Computed values

crystal & symmetry & case & functional & max. Li insertion strain (fully filled) [%] & average voltage V$_{ave}$ on Li uptake [V] & interstitial lithium storage capacity [mAh/g] \\
\hline
R-Nb2O5 & C2/m & element: Li & r2SCAN & 2.6 & 1.59 & 98 \\
VTiLiO$_{4}$ & Imma, orthorhombic & element: Li & r2SCAN & 1.9 & 1.64 & 152 \\
CmVO4 & I41/amd & element: Li & r2SCAN & 1.9 & 1.32 & 73 \\